Simulation summary

vacant O site near the boundary between non-crystalline HfO2 and non-crystalline SiO2 (model 2), 1.2 Å into the amorphous SiO2 from interface 1, total charge 0, reaction: Si-Si + HF → Si-F + H-Si / HISS (remark: one path at one site in one model; an end point may not be fully relaxed; may include a change elsewhere in the stack; the products have a lower arrangement; not checked against measurements) / energy of the final state relative to the neutral site alone and HF in the gas -0.65 eV